First-principles data

compound, symmetry, system, theory, remark, result
BaTiO3, P4mm, "(001) face, tetragonal perovskite structure, 16.5 Å slab, relaxed in the 1×1 cell, cut between atomic planes 1.97 Å apart, with O outermost on one side and Ba on the other, on the side cut with O outermost, for the Ba atom 2.01 Å below the outermost atom", DFT-r2SCAN, "in r2SCAN the structure is unstable, or nearly so, even before it's strained; may depend on the slab's thickness", outward displacement from the bulk site 0.06 Å; lateral displacement from the bulk site 0.02 Å; Bader charge 1.56 e; shortest Ba-O distance 2.76 Å
alpha-Al2O3, -, "substitutional gallium on the aluminum site adjacent to substitutional silicon on the aluminum site (Ga(Al)–Si(Al)), charge 0, spin 1/2, about C3 symmetry, nucleus: O with 4 Al at 1.86 to 2.00 Å, 3.09 Å from the atom with the most spin, mean of 3 alike", DD-PBE0 on HSE06 geometries, this charge is never the stable one, isotropic ¹⁷O hyperfine coupling a -7.04 MHz; axial ¹⁷O hyperfine coupling b (A∥ = a + 2b) -0.63 MHz; quadrupole coupling eQVzz/h of ¹⁷O 2.27 MHz; net spin on the atom (in its Voronoi cell) 0.007 electrons
"Si(100)-(2×1), with one F on each dimer atom", -, "C atom (in C5H2F6O2; bonded to 3 F and C; C-F 1.34 Å, C-C 1.52 Å) of reacted hexafluoroacetylacetone (enol) (inserted into a surface Si-Si bond), coverage 0.85 per nm²", r²SCAN+rVV10, other products may be lower, height above the adsorbate-free surface's top heavy atom 2.7 Å
complex formation step C6H5N3 + [Ga(C6H5N3)(H2O)5]³⁺ ⇌ [Ga(C6H5N3)2(H2O)4]³⁺ + H2O in aqueous medium, -, "ligand, in any protonation state: benzotriazole", ωB97M-V/C-PCM//B3LYP-D4 with no outer waters, the same calculation in ωB97M-V/SMD missed its lab check, log10 of the binding constant at 25 °C 4.9
tetragonal HfO2, -, substitutional nickel on the hafnium site (Ni(Hf)), DD-RSH-CAM, -, "distance from the Ni atom to its nearest neighbour, O (charge +6) 1.82 Å; displacement of the Ni atom from the lattice site (charge +6) 0.58 Å; distance from the Ni atom to its nearest neighbour, O (charge +5) 1.81 Å; displacement of the Ni atom from the lattice site (charge +5) 0.54 Å; distance from the Ni atom to its nearest neighbour, O (charge +3) 1.89 Å; displacement of the Ni atom from the lattice site (charge +3) 0.40 Å"
"trisilylamine adsorbed on hydroxylated wurtzite ZnO(0001), with 5.6 bridging OH per nm²", -, "coverage 0.92 per nm², reacted: split into Si3NH8 (on O and Zn) and H (on Zn), 2 Si-H bonds opened and 1 Si-H bond formed", r²SCAN+rVV10, not checked against measurements; the slab has an unscreened polarization field; other products may be lower, reactive adsorption energy from the gas (negative if exothermic) -2.57 eV
tetragonal SrTiO3, I4/mcm, "Ag on Ti's site, charge -1, spin 1, about C1 symmetry, nucleus: O with 1 Ti at 1.88 Å, 1 Ag at 2.08 Å and 4 Sr at 2.59 to 2.92 Å, 2.08 Å from the atom with the most spin, mean of 3 alike", DD-PBE0 on HSE06 geometries, some of the distortion may be the host's own, isotropic ¹⁷O hyperfine coupling a -37.4 MHz; axial ¹⁷O hyperfine coupling b (A∥ = a + 2b) -14.5 MHz; quadrupole coupling eQVzz/h of ¹⁷O -4.69 MHz; net spin on the atom (in its Voronoi cell) 0.171 electrons
gaseous Co(NH2)(iPr-amd), -, "name: amido(N,N'-diisopropylacetamidinato)cobalt", G0W0@ωB97X-D3(BJ)//ωB97X-D3(BJ), not checked against measurements, "binding energy of occupied level 13 (counted from the highest, with levels of like energy grouped) 12.0 eV; binding energy of occupied level 14 (counted from the highest, with levels of like energy grouped) 12.3 eV; binding energy of occupied level 15 (counted from the highest, with levels of like energy grouped) 12.3 eV; binding energy of occupied level 16 (counted from the highest, with levels of like energy grouped) 12.4 eV; binding energy of occupied level 17 (counted from the highest, with levels of like energy grouped) 12.4 eV; binding energy of occupied level 18 (counted from the highest, with levels of like energy grouped) 12.4 eV"
3-atom Zn cluster on the unpassivated (001) surface of β-Mo2N-type tetragonal W2N, -, lowest heaped or upright form, DFT-PBEsol, "the surface is metastable, as it has a lower form", shortest Zn-Zn distance within the cluster 2.48 Å; shortest distance to a surface N atom 2.14 Å; net Bader charge on the cluster -0.06 e; net Hirshfeld spin moment on the cluster 0.0 μB; adhesion energy against the free cluster frozen in this shape (positive if bound) 3.59 eV
monoclinic Ga2O3, -, "substitutional carbon on the oxygen site adjacent to substitutional tin on the gallium site (C(O)–Sn(Ga)), charge +1, on the O site with 3 Ga at 1.84 to 1.94 Å and the Ga site with 6 O at 1.94 to 2.07 Å, atom: Sn with 5 O at 2.05 to 2.20 Å and 1 C at 2.09 Å, part of the defect", PBEsol ΔSCF on r²SCAN geometries, "such values missed their lab check, which had only other elements", core-level Sn 3d binding-energy shift (relative to Sn on Ga's site at charge +1) -0.51 eV
"free-standing Hf0.5Zr0.5O2 slab (parent phase: antipolar orthorhombic Pbca, orientation: (100), cation layers: 6)", -, "indexed on a 10.0 × 5.2 × 5.1 Å cell, Hf and Zr in alternate planes, with 2 HCl taken up on each face per 27 Å² cell", r²SCAN+rVV10, not checked against measurements, "change from the bulk in the spacing between cation layers 1 and 2 (counted from the surface, mean of both faces) -0.5 %; change from the bulk in the spacing between cation layers 2 and 3 (counted from the surface, mean of both faces) -0.1 %; change from the bulk in the spacing between cation layers 3 and 4 (counted from the surface, mean of both faces) 0.0 %"
amorphous In-Ga-Zn-O (In:Ga:Zn = 2:1:3), -, "In atom (bonded to 6 O; 3.37 Å from the defect) at interstitial H (charge -1; as H on metal; nearest metals Zn at 1.6 Å, In at 1.9 Å, Zn at 2.4 Å, Zn at 2.5 Å and Ga at 2.9 Å)", LAK on r²SCAN geometries, "such values missed their lab check, which had only other elements; a learned potential made the glass; usually not the lowest form at this charge; the sign means little, as η is near 1", quadrupole coupling C_Q of ¹¹⁵In 168 MHz